First-principles data

beta-Ag2Te [P21/c], (001) surface, 11.6 Å film
functional: DFT-PBE
average nearest-neighbor distance: 2.812 Å
slab thickness d between the centres of the outermost atoms: 9.451 Å
minimum distance between any two atoms: 2.748 Å

TiAl4 [Immm], (001)-oriented surface, 14.0 Å film
functional: DFT-PBE
average nearest-neighbor distance: 2.788 Å
slab thickness d between the centres of the outermost atoms: 12.78 Å
minimum distance between any two atoms: 2.748 Å

RhCuAl4 [I422], (100)-oriented surface, 12.0 Å film
functional: DFT-PBEsol
average nearest-neighbor distance: 2.492 Å
slab thickness d between the centres of the outermost atoms: 10.49 Å
minimum distance between any two atoms: 2.448 Å

YScAlN3 [P3m1], (11-20)-oriented surface, 8.0 Å film
functional: DFT-PBEsol
average nearest-neighbor distance: 2.060 Å
slab thickness d between the centres of the outermost atoms: 6.870 Å
minimum distance between any two atoms: 1.869 Å

WZ GaAs, (11-20)-oriented surface, 8.0 Å film
functional: DFT-PBEsol
average nearest-neighbor distance: 2.436 Å
slab thickness d between the centres of the outermost atoms: 6.464 Å
minimum distance between any two atoms: 2.419 Å

Cd3SSe2 [Cmc21], (110) surface, 12.7 Å film
functional: DFT-PBE
average nearest-neighbor distance: 2.583 Å
slab thickness d between the centres of the outermost atoms: 12.30 Å
minimum distance between any two atoms: 2.477 Å

TaSiAs [P4/nmm], (100)-oriented surface, 7.0 Å film
functional: DFT-PBEsol
average nearest-neighbor distance: 2.561 Å
slab thickness d between the centres of the outermost atoms: 5.247 Å
minimum distance between any two atoms: 2.455 Å

B20 AuBe, (001)-oriented surface, 9.3 Å film
functional: DFT-PBEsol
average nearest-neighbor distance: 2.381 Å
slab thickness d between the centres of the outermost atoms: 7.635 Å
minimum distance between any two atoms: 2.322 Å

Mg2CdO3 [Immm], (010)-oriented surface, 4.4 Å film
functional: DFT-PBEsol
average nearest-neighbor distance: 2.150 Å
slab thickness d between the centres of the outermost atoms: 2.497 Å
minimum distance between any two atoms: 2.105 Å

Sb2SeSTe [P2/m], sheet, 3 layers
functional: PBE+D3(BJ)
average nearest-neighbor distance: 2.792 Å
distance between the outermost atomic planes: 26.30 Å
average interlayer spacing: 9.529 Å

TaNbN2 [Pmc21], (010)-oriented surface, 17.2 Å film
functional: DFT-PBE
average nearest-neighbor distance: 2.029 Å
slab thickness d between the centres of the outermost atoms: 15.63 Å
minimum distance between any two atoms: 1.965 Å

Mo2N [R-3m], (10-11)-oriented surface, 4.9 Å film
functional: DFT (LDA)
average nearest-neighbor distance: 2.040 Å
slab thickness d between the centres of the outermost atoms: 3.070 Å
minimum distance between any two atoms: 2.015 Å

Cu2NI [C2], (100)-oriented surface, 7.0 Å film
functional: DFT-PBEsol
average nearest-neighbor distance: 1.966 Å
slab thickness d between the centres of the outermost atoms: 6.370 Å
minimum distance between any two atoms: 1.775 Å

MnZn [Pm-3m], (110)-oriented surface, 4.2 Å film
functional: DFT-PBEsol
average nearest-neighbor distance: 2.598 Å
slab thickness d between the centres of the outermost atoms: 2.661 Å
minimum distance between any two atoms: 2.598 Å

zinc-blende ZnSe [F-43m], (110)-oriented surface, 4.0 Å film
functional: DFT-PBEsol
average nearest-neighbor distance: 2.364 Å
slab thickness d between the centres of the outermost atoms: 2.384 Å
minimum distance between any two atoms: 2.364 Å

GeSiO4 [C2221], (110)-oriented surface, 15.2 Å film
functional: DFT-PBE
average nearest-neighbor distance: 1.653 Å
slab thickness d between the centres of the outermost atoms: 14.06 Å
minimum distance between any two atoms: 1.611 Å

Ag2CuAl2, (001) film, about 9 Å thick ({110} on the underlying tetragonal axes), with Ni for the outermost Ag
functional: DFT-PBE
average nearest-neighbor distance: 2.422 Å
distance between the outermost atomic planes: 6.766 Å
distance from a substituent to the closest unsubstituted atom of the slab: 2.295 Å

SrSbSe2F [P4/nmm], sheet, 1 layer
functional: r2SCAN+D3(BJ)
average nearest-neighbor distance: 2.582 Å
distance between the outermost atomic planes: 11.25 Å
lattice parameter along the a axis: 4.072 Å

FeB-type TiSi [Pnma], (100)-oriented surface, 6.5 Å film
functional: DFT-PBE
average nearest-neighbor distance: 2.448 Å
slab thickness d between the centres of the outermost atoms: 4.844 Å
minimum distance between any two atoms: 2.381 Å

LiIr3 [Imm2], (100) surface, 4.0 Å film
functional: DFT-PBEsol
average nearest-neighbor distance: 2.517 Å
slab thickness d between the centres of the outermost atoms: 3.293 Å
minimum distance between any two atoms: 2.403 Å

TiTaCoAl3 [Amm2], (010)-oriented surface, 3.8 Å film
functional: DFT-PBEsol
average nearest-neighbor distance: 2.478 Å
slab thickness d between the centres of the outermost atoms: 2.696 Å
minimum distance between any two atoms: 2.304 Å

NbN, (11-20) film, about 8 Å thick, with Zr for the outermost Nb
functional: DFT-PBE
average nearest-neighbor distance: 2.136 Å
distance between the outermost atomic planes: 6.068 Å
distance from a substituent to the closest unsubstituted atom of the slab: 2.067 Å

Ga3PAsSb [Imm2], (010)-oriented surface, 4.1 Å film
functional: DFT-PBEsol
average nearest-neighbor distance: 2.391 Å
slab thickness d between the centres of the outermost atoms: 4.319 Å
minimum distance between any two atoms: 2.276 Å

cubic PdSe2, (110)-oriented surface, 4.4 Å film
functional: DFT-PBE
average nearest-neighbor distance: 2.398 Å
slab thickness d between the centres of the outermost atoms: 4.879 Å
minimum distance between any two atoms: 2.371 Å

TiTa2 [P-3m1], (0001)-oriented surface, 14.1 Å film
functional: DFT-PBEsol
average nearest-neighbor distance: 2.703 Å
slab thickness d between the centres of the outermost atoms: 12.43 Å
minimum distance between any two atoms: 2.553 Å

InGa2AlP4 [Cm], (010) surface, 5.9 Å film
functional: DFT-r2SCAN
average nearest-neighbor distance: 2.351 Å
slab thickness d between the centres of the outermost atoms: 4.463 Å
minimum distance between any two atoms: 2.294 Å

scheelite ZrGeO4, (001)-oriented surface, 10.5 Å film
functional: DFT-PBEsol
average nearest-neighbor distance: 1.844 Å
slab thickness d between the centres of the outermost atoms: 9.693 Å
minimum distance between any two atoms: 1.792 Å

CoNi2Cu [Pmm2], (110)-oriented surface, 6.0 Å film
functional: DFT-PBEsol
average nearest-neighbor distance: 2.414 Å
slab thickness d between the centres of the outermost atoms: 4.150 Å
minimum distance between any two atoms: 2.392 Å

B2 MgY [Pm-3m], (110) surface, 10.8 Å film
functional: DFT-PBE
average nearest-neighbor distance: 3.249 Å
slab thickness d between the centres of the outermost atoms: 8.306 Å
minimum distance between any two atoms: 3.218 Å

NaLiSb2Se4 [Cm], (010)-oriented surface, 11.5 Å film
functional: DFT-PBEsol
average nearest-neighbor distance: 2.619 Å
slab thickness d between the centres of the outermost atoms: 9.109 Å
minimum distance between any two atoms: 2.498 Å

La, (10-10) film, about 10 Å thick, with Sc for the outermost La
functional: DFT-PBEsol
average nearest-neighbor distance: 3.365 Å
distance between the outermost atomic planes: 6.240 Å
distance from a substituent to the closest unsubstituted atom of the slab: 3.293 Å

AlN [Fm-3m], (001) surface, 6.1 Å film
functional: DFT-r2SCAN
average nearest-neighbor distance: 2.002 Å
slab thickness d between the centres of the outermost atoms: 4.114 Å
minimum distance between any two atoms: 1.987 Å